Computed values

The (110) face of Ta-Mn compound Ta3Mn (space group P4/mmm) (6.6 Å thick) was studied in BEEF-vdW, where its electron work function equals 4.77 eV.

Within GGA-PBEsol, a (100) film of Ba2TaAs3 (about 13 Å thick (on the ordered crystal's own axes)) is found to have an electron work function of 2.31 eV.

Within r²SCAN+rVV10+SOC, the (100) face of Ca-In compound Ca2In3 (space group Fdd2) (5.4 Å thick) is found to have an electron work function of 3.46 eV.

Within HSEsol, a neutral S monovacancy (site 3 of 6) in a sheet of TaSn3S6Se2 (36-atom supercell) (remark: doubtful) is found to have an electron work function of 5.11 eV.

Within GGA-PBEsol, the (001) face of Pd-In-Sn compound Pd8InSn2 (space group Immm) (6.1 Å thick) is found to have an electron work function of 4.96 eV.

Within r²SCAN+SOC, the (11-20) surface of SrLaAg2Ge2 (space group P-3m1) (9.1 Å film) is found to have an electron work function of 3.65 eV.

Within optPBE-vdW, the (110) surface of AuZnGe (space group F-43m) (10.7 Å film) is found to have an electron work function of 4.76 eV.

Within GGA-PBEsol, the (100) face of strontium copper rhodium antimonide SrCuRhSb2 (space group P4/nmm) (4.5 Å thick) is found to have an electron work function of 3.48 eV.

Within GGA-PBEsol, the (101) face of La-Cu-Zn compound LaCu2Zn4 (space group I4/mmm) (8.0 Å thick) is found to have an electron work function of 4.49 eV.

The (0001) face of Co-Al compound Co3Al4 (space group R-3m) (6.4 Å thick) was studied in HSE03, where its electron work function equals 4.27 eV.

Within HSE, the (001) face of Au-Ag compound Au5Ag2 (space group C2/c) (3.7 Å thick) (remark: doubtful) is found to have an electron work function of 4.55 eV.

Within BEEF-vdW, the (100) face of Fe-Co-Pt compound FeCoPt2 (space group I4/mmm) (5.7 Å thick) is found to have an electron work function of 5.16 eV.

The (110) face of Hf-Ni-Ag compound Hf2NiAg3 (space group P4mm) (9.7 Å thick) was studied in HSE (remark: doubtful), where its electron work function equals 4.45 eV.

A (100) film of ScPd5Ag2 (about 8 Å thick ({110} on the underlying tetragonal axes), with Cu for the outermost Ag) was studied in HSE, where its electron work function equals 4.55 eV.

Within r²SCAN, the (100) surface of Sc2Pd2Ag (space group P4/mbm) (11.0 Å film) is found to have an electron work function of 3.60 eV.

The (101) surface of Rh2Co3 (space group I4/mmm) (10.3 Å film) was studied in GGA-PBEsol, where its electron work function equals 4.72 eV.